calcium iridium silicide (Ca$_{3}$Ir$_{2}$Si$_{3}$) [Pnma, No. 62]; r2SCAN meta-GGA; Ca 3d contribution to N(E$_{F}$) in states per eV per Ca atom: 0.40; Ir 5d contribution to N(E$_{F}$) in states per eV per Ir atom: 0.48; Si 3p contribution to N(E$_{F}$) in states per eV per Si atom: 0.53
KInP$_{2}$S$_{7}$ [C2, No. 5]; r2SCAN shifted to the HSE06 gap; refractive index n (λ → ∞): 2.19; clamped-ion dielectric permittivity ε(∞): 4.80; refractive index at a wavelength of 589 nm: 2.29; optical birefringence (λ → ∞): 0.082; birefringence value (Δn) at λ = 589 nm: 0.110; ν$_{d}$: 15
strontium calcium yttrium selenide (SrCa$_{2}$YSe$_{4}$) [P2/m, No. 10]; r2SCAN+rVV10; number of 4d electrons per yttrium atom in filled states: 2.0; number of 4p electrons per selenium atom in filled states: 5.2; band center ε_4p − E$_{F}$ of occupied Se states: -4.48 eV
Cd$_{2}$TeSe [R3m, No. 160]; r2SCAN+rVV10; energy offset between the first and second valence bands: 0.00 eV
Ba-Mg-Zn-Al compound BaMgZn$_{2}$Al [I4mm, No. 107]; r2SCAN meta-GGA; width of the hyperbolic region: 0.00 eV; interband ε$_{2}$ averaged over 800–2500 nm: 35
thallium bromide (TlBr$_{2}$) [Pnna, No. 52]; r2SCAN+rVV10; calculated minimum direct band gap: 1.73 eV; calculated electronic band gap E$_{g}$ with SOC included: 1.71 eV
Ba-Pd-Zn compound Ba$_{2}$PdZn$_{2}$ [C2/m, No. 12]; r2SCAN meta-GGA; formation enthalpy: -0.39 eV atom⁻¹
rubidium thallium oxide (Rb$_{3}$TlO$_{3}$) [P2$_{1}$/c, No. 14]; r2SCAN shifted to the HSE06 gap; refractive index n (λ → ∞): 1.83; clamped-ion dielectric permittivity ε(∞): 3.35; refractive index at a wavelength of 589 nm: 1.92; optical birefringence (λ → ∞): 0.070; birefringence value (Δn) at λ = 589 nm: 0.098; ν$_{d}$: 10